Computed values

crystal	case	functional	remark	result
bare Cu(100)	ordered monolayer of the thiol C11H24OS (R-SH → RS* + ½ H2, R = 11-hydroxyundecyl), 3.94 molecules per nm², 1 per cell	BEEF-vdW on rev-vdW-DF2 geometries	not checked against measurements; without the metal adatoms that real thiolates bind	reaction energy per molecule (from the uncoated surface and the gas, negative if favourable) -1.77 eV
uncoated Cu2O(111) substrate	ordered monolayer of the phosphonic acid C12H24F3O3P (R-PO(OH)2 → RPO3H* + H*, R = 12,12,12-trifluorododecyl, H* on a surface anion), 3.23 molecules per nm², 1 per cell	BEEF-vdW on rev-vdW-DF2 geometries	not checked against measurements; a non-stoichiometric surface may be more stable; includes a rearrangement of the surface	reaction energy per molecule (from the uncoated surface and the gas, negative if favourable) -2.88 eV
bare W(110) surface	ordered monolayer of the thiol C12H10S (R-SH → RS* + ½ H2, R = biphenyl-4-yl), 4.04 molecules per nm², 2 per cell	optB88-vdW on rev-vdW-DF2 geometries	not checked against measurements	reaction energy per molecule (from the uncoated surface and the gas, negative if favourable) -3.23 eV
bare Ru(0001)	ordered monolayer of the alcohol C12H26O (R-OH → RO* + ½ H2, R = dodecyl), 3.97 molecules per nm², 1 per cell	r²SCAN+rVV10 on rev-vdW-DF2 geometries	not checked against measurements	reaction energy per molecule (from the uncoated surface and the gas, negative if favourable) -1.83 eV; work function of the uncoated surface 5.17 eV
bare Ag(111) surface	ordered monolayer of the thiol C12H26S (R-SH → RS* + ½ H2, R = dodecyl), 5.56 molecules per nm², 2 per cell	BEEF-vdW on rev-vdW-DF2 geometries	not checked against measurements; without the metal adatoms that real thiolates bind	reaction energy per molecule (from the uncoated surface and the gas, negative if favourable) -1.01 eV
bare Co(0001)	ordered monolayer of the thiol C8H18S (R-SH → RS* + ½ H2, R = octyl), 4.76 molecules per nm², 1 per cell	r²SCAN+rVV10 on rev-vdW-DF2 geometries	not checked against measurements	reaction energy per molecule (from the uncoated surface and the gas, negative if favourable) -2.30 eV; work function of the uncoated surface 5.12 eV
pristine m-WO3(001)	ordered monolayer of the alcohol C10H5F17O (R-OH → RO* + H*, R = 1H,1H,2H,2H-perfluorodecyl, H* on a surface anion), 3.69 molecules per nm², 2 per cell	optB88-vdW on rev-vdW-DF2 geometries	not checked against measurements; protons moved, so the layer isn't quite the equation's product	reaction energy per molecule (from the uncoated surface and the gas, negative if favourable) -2.43 eV
uncoated TiN(100) substrate	ordered monolayer of the thiol C4H10S (R-SH → RS* + ½ H2, R = butyl), 3.2 molecules per nm², 2 per cell	rev-vdW-DF2	not checked against measurements	reaction energy per molecule (from the uncoated surface and the gas, negative if favourable) -1.47 eV; reaction energy per area (from the uncoated surface and the gas, negative if favourable) -4.7 eV/nm²; work function of the uncoated surface 3.18 eV
bare Ta(110) surface	ordered monolayer of the carboxylic acid C19H38O2 (R-COOH → RCOO* + ½ H2, R = octadecyl), 4.35 molecules per nm², 1 per cell	rev-vdW-DF2	not checked against measurements; a carboxylate has bent over, and binds through its carbon too	reaction energy per molecule (from the uncoated surface and the gas, negative if favourable) -4.74 eV; reaction energy per area (from the uncoated surface and the gas, negative if favourable) -20.6 eV/nm²
bare Mo(110)	ordered monolayer of the carboxylic acid C12H24O2 (R-COOH → RCOO* + ½ H2, R = undecyl), 4.09 molecules per nm², 2 per cell	BEEF-vdW on rev-vdW-DF2 geometries	not checked against measurements; a carboxylate has bent over, and binds through its carbon too	reaction energy per molecule (from the uncoated surface and the gas, negative if favourable) -2.35 eV
bare wurtzite ZnO(10-10)	ordered monolayer of the phosphonic acid C7H9O3P (R-PO(OH)2 → RPO3H* + H*, R = benzyl, H* on a surface anion), 3.98 molecules per nm², 2 per cell	BEEF-vdW on rev-vdW-DF2 geometries	not checked against measurements; protons moved, so the layer isn't quite the equation's product	reaction energy per molecule (from the uncoated surface and the gas, negative if favourable) -2.72 eV
α-cristobalite SiO2(101) with 4.9 single silanols per nm²	ordered monolayer of the silanetriol C2H8O3Si (O-H* + R-Si(OH)3 → O-Si(OH)2R* + H2O, R = ethyl), 4.9 molecules per nm², 2 per cell	optB88-vdW on rev-vdW-DF2 geometries	not checked against measurements; the silanes aren't cross-linked	reaction energy per molecule (from the uncoated surface and the gas, negative if favourable) -0.99 eV
H–Si(111) (one H on each surface Si)	ordered monolayer of the alkene C4H8 (Si-H* + R-CH=CH2 → Si-CH2CH2R*, R = ethyl), 3.91 molecules per nm², 2 per cell	optB88-vdW on rev-vdW-DF2 geometries	not checked against measurements	reaction energy per molecule (from the uncoated surface and the gas, negative if favourable) -1.61 eV
adsorbate-free α-Al2O3(0001)	ordered monolayer of the thiol C2H6S (R-SH → RS* + H*, R = ethyl, H* on a surface anion), 3.41 molecules per nm², 2 per cell	rev-vdW-DF2	not checked against measurements	reaction energy per molecule (from the uncoated surface and the gas, negative if favourable) -1.56 eV; reaction energy per area (from the uncoated surface and the gas, negative if favourable) -5.3 eV/nm²
bare Pt(111) surface	ordered monolayer of the thiol C8H18S (R-SH → RS* + ½ H2, R = octyl), 3.75 molecules per nm², 1 per cell	BEEF-vdW on rev-vdW-DF2 geometries	not checked against measurements	reaction energy per molecule (from the uncoated surface and the gas, negative if favourable) -1.62 eV; work function of the uncoated surface 5.91 eV
clean (101) facet of anatase-phase TiO2	ordered monolayer of the carboxylic acid C13H26O2 (R-COOH → RCOO* + H*, R = dodecyl, H* on a surface anion), 5.17 molecules per nm², 2 per cell	BEEF-vdW on rev-vdW-DF2 geometries	not checked against measurements	reaction energy per molecule (from the uncoated surface and the gas, negative if favourable) -1.64 eV